Au₂ZnGa₃ (#132) was studied in optB88-vdW (remark: doubtful: it includes the strain energy of another functional's geometry), where its formation energy per atom equals -0.1 eV/atom.
Within DFT-PBEsol, Sr₂Pd₄As₃Sb (#115) is found to have a formation energy per atom of -0.8 eV/atom.
Zr₄TiO₅ (#12) was studied in DFT-PBEsol, where its formation energy per atom equals -2.6 eV/atom.
Within DFT-PBEsol, HfZr3SiO10 (R3m) is found to have a formation energy per atom of -3.2 eV/atom.